| crystal | symmetry | system | functional | remark | E_vac − E_F [eV] |
|---|---|---|---|---|---|
| S2Zr | - | As atom occupying a S lattice site in a sheet, substitution level 1/24 | DFT (PBEsol) | doubtful | 6.2 |
| FeRh2Ti3 (110) | P4/mmm | film 8.2 angstroms in thickness | r2SCAN+rVV10 | - | 4.4 |
| CN3Nb3Ti (11-20) | R3m | film 4.6 angstroms in thickness | DFT (PBEsol) | - | 3.9 |
| Ge2Nb3 (100) | P4/mbm | film 3.4 angstroms in thickness | HSE06 hybrid DFT | - | 4.3 |